Simulation summary

Crystal & Symmetry & Theory & Calculated bandgap energy [eV] \\
\hline
trigonal Ga1 Si1 Te1 & P-3m1 & HSE06 & 1.12 \\
triclinic Au1 Bi4 Mo2 O16 Re1 & P1 & HSE06 & 1.69 \\